Calculations on the CaGa2Pt4 (221) surface (P42/mnm) with DFT (PBEsol) yield a surface energy per unit area of 1.46 J/m². With DFT (r2SCAN), we obtain for zircon-type yttrium chromate(V) a largest local moment of 0.80 μB, a saturation magnetisation μ_0M_s of 0.15 T and an energetic preference for ferromagnetism over the lowest-lying alternative ordering of 16 meV per magnetic atom. Calculations on the Ca2Ge3Pd9 (10-1) surface (C2/c) with RPBE yield a ΔE_H (RPBE) of -0.34 eV. With hybrid DFT (HSE06), we obtain for La17TmSc6O36 (P1) a calculated density of 5.76 g/cm3 and an energy above the lowest-energy combination of other phases of 37 meV per atom. Calculations on In7Ga24ZrN32 (P-43m) with r2SCANh yield a theoretical bandgap of 0.00 eV. With DFT (PBEsol), we obtain for the Nb3Sb (310) surface (Pm-3n) a work function Φ of 4.03 eV. With r2SCAN+U+rVV10, we obtain for CoCrO6Te (P21212) an energy of exfoliation of 30.2 meV/Å^2 and an E_exf (no vdW term) of 11.82 meV/Å^2. Calculations on the (013) surface of La4Sb3O4 (Amm2) with r2SCAN+rVV10 yield a surface energy per unit area of 0.79 J/m². Calculations on the (111) surface of Mg3Ni2Ga (Fd-3m) with RPBE yield a ΔE_H (RPBE) of -0.36 eV. With DFT (r2SCAN), we obtain for the (110) surface of Fe2NiGa (F-43m) a work function Φ of 4.82 eV. With r2SCANh, we obtain for Bi3La12O28Sb (C2/m) a magnetic moment per atom of 0.00 μB per atom. Calculations on CdIr2Tm3 (P4/mmm) with DFT (r2SCAN) (remark: 4f moments left out) yield a magnetic moment per atom of 0.00 μB per atom. Calculations on the Ag3Sb4Te8 (20-1) surface (C2/m) with r2SCAN+rVV10 yield a surface energy per unit area of 0.40 J/m². Calculations on the Al7Gd8O24Si (010) surface (P-1) with DFT (r2SCAN) yield a surface energy per unit area of 1.54 J/m². Calculations on Cs2GeSe3 (C2/m) with r2SCAN+rVV10 yield a volume per atom of 37.0 Å^3/atom. Calculations on the D019 Ni3Sn (21-30) surface (spin-paired calculation) with DFT (r2SCAN) yield a surface energy per unit area of 1.67 J/m².